Within MS-PBEl, AlNi2 (space group I4/mmm) is found to have a near-Fermi-level density of states (DOS, window half-width ≈ 0.2 eV) of 0.640 states/eV per atom and an average vF of 3.720 10⁵ m/s.
orthorhombic MoTiTa2Si4 (space group Pmm2) was studied in optB86b-vdW, where its near-Fermi-level density of states (DOS, window half-width ≈ 0.2 eV) equals 0.457 states/eV per atom.
Within vdW-DF-cx, Mg3Sc4Ru (space group P4/mmm) is found to have a near-Fermi-level density of states (DOS, window half-width ≈ 0.2 eV) of 0.799 states/eV per atom.
Within MS-B86bl, Y2CrN (space group R-3m) is found to have a near-Fermi-level density of states (DOS, window half-width ≈ 0.2 eV) of 0.575 states/eV per atom, an average vF of 2.886 10⁵ m/s, a spin polarization P close to the Fermi level of 8.35 % and a maximum local spin moment of 3.913 μ_B.
CaLaSi2 (space group Amm2) was studied in BLYP, where its near-Fermi-level density of states (DOS, window half-width ≈ 0.2 eV) equals 0.722 states/eV per atom and its average vF equals 2.747 10⁵ m/s.
Within HLE17, tetragonal AlOsMn (space group P4/nmm) is found to have a near-Fermi-level density of states (DOS, window half-width ≈ 0.2 eV) of 0.994 states/eV per atom.
Within r2SCAN+SOC, orthorhombic Ga2AuZnBa (space group Imm2) (on the lattice of BaMgAuGa2) is found to have a near-Fermi-level density of states (DOS, window half-width ≈ 0.2 eV) of 0.443 states/eV per atom.
Within LDA, cubic ZnZr3N (space group Pm-3m) is found to have a near-Fermi-level density of states (DOS, window half-width ≈ 0.2 eV) of 0.523 states/eV per atom.
Within LDA, cubic Al2CoIr (space group Fm-3m) is found to have a near-Fermi-level density of states (DOS, window half-width ≈ 0.2 eV) of 0.426 states/eV per atom and an average vF of 3.518 10⁵ m/s.
Within LDA, CdAlB4 (space group P6/mmm) is found to have a near-Fermi-level density of states (DOS, window half-width ≈ 0.2 eV) of 0.165 states/eV per atom.
Within WC, rhombohedral VB2 (vanadium diboride) (space group R-3m) (-1.6% uniaxial strain along [0001]) is found to have a near-Fermi-level density of states (DOS, window half-width ≈ 0.2 eV) of 0.194 states/eV per atom.
ZrCo2P2 (space group P-3m1) (at 1.5 GPa) was studied in mBEEF, where its near-Fermi-level density of states (DOS, window half-width ≈ 0.2 eV) equals 0.792 states/eV per atom.
Within WC, cubic Zn2AlBa (space group Fm-3m) (remark: doubtful) is found to have a near-Fermi-level density of states (DOS, window half-width ≈ 0.2 eV) of 0.360 states/eV per atom.
Within r2SCAN, tetragonal Cu3AgPt2 (space group P4/mmm) is found to have a near-Fermi-level density of states (DOS, window half-width ≈ 0.2 eV) of 0.429 states/eV per atom, a free-carrier plasma energy averaged over all directions of 6.832 eV, an intraband plasma frequency ωp (E ∥ ab) of 6.980 eV, an unscreened plasma frequency along c of 6.528 eV, a direction-averaged ρλ of 8.767 10⁻¹⁶ Ω m² and a basal-plane ρλ of 8.067 10⁻¹⁶ Ω m².
tetragonal CuZr2As4 (space group P-4m2) was studied in LAK, where its near-Fermi-level density of states (DOS, window half-width ≈ 0.2 eV) equals 0.204 states/eV per atom.
Within r2SCAN, tetragonal AlV3 (space group P4/mmm) (-0.8% biaxial strain in the (100) plane) is found to have a near-Fermi-level density of states (DOS, window half-width ≈ 0.2 eV) of 0.708 states/eV per atom, an average vF of 2.879 10⁵ m/s, a total energy per atom referenced to zero strain of 1.562 meV per atom and an average in-plane stress (tensile positive) of -2.238 GPa.
Within PBEsol, rhombohedral MoPbF6 (space group R-3m) (on the lattice of BaMoF6) is found to have a near-Fermi-level density of states (DOS, window half-width ≈ 0.2 eV) of 1.014 states/eV per atom, a spin polarization P close to the Fermi level of 100 % and a maximum local spin moment of 1.249 μ_B.
Within HSEsol, MnNi3Ga2 (space group P-3m1) (+0.75% biaxial strain in the (0001) plane) is found to have a near-Fermi-level density of states (DOS, window half-width ≈ 0.2 eV) of 0.362 states/eV per atom, a spin polarization P close to the Fermi level of -36.86 % and a maximum local spin moment of 4.127 μ_B.
Within TASK, rhombohedral VGa3InSb5 (space group R3m) is found to have a near-Fermi-level density of states (DOS, window half-width ≈ 0.2 eV) of 0.165 states/eV per atom, a spin polarization P close to the Fermi level of 59.17 % and a maximum local spin moment of 2.474 μ_B.
hexagonal Ga3RhZr3Ge2 (space group P-62m) was studied in PBEsol, where its near-Fermi-level density of states (DOS, window half-width ≈ 0.2 eV) equals 0.738 states/eV per atom, its elastic constant C11 equals 138.8 GPa, its elastic constant C12 equals 145.3 GPa, its elastic constant C13 equals 120.5 GPa, its elastic constant C33 equals 205.8 GPa and its elastic constant C44 equals 49.14 GPa.
Within HSE06, tetragonal LiAu3Hf2 (space group P4mm) (on the lattice of Hf2Au3Cu) is found to have a near-Fermi-level density of states (DOS, window half-width ≈ 0.2 eV) of 0.359 states/eV per atom.
Within PBEsol, hexagonal MoP (molybdenum monophosphide) (space group P-6m2) (+4.5% shear strain between [0001] and [11-20]) is found to have a near-Fermi-level density of states (DOS, window half-width ≈ 0.2 eV) of 0.385 states/eV per atom, an average vF of 6.251 10⁵ m/s, a free-carrier plasma energy averaged over all directions of 5.519 eV, a direction-averaged ρλ of 11.22 10⁻¹⁶ Ω m², a total energy per atom referenced to zero strain of 16.11 meV per atom and a shear stress τ of 8.137 GPa.
Within WC, cubic GaZnScHf (space group F-43m) is found to have a near-Fermi-level density of states (DOS, window half-width ≈ 0.2 eV) of 0.466 states/eV per atom and an average vF of 3.207 10⁵ m/s.
cubic Pb5Sn3 (space group P-43m) was studied in vdW-DF-cx, where its near-Fermi-level density of states (DOS, window half-width ≈ 0.2 eV) equals 0.198 states/eV per atom.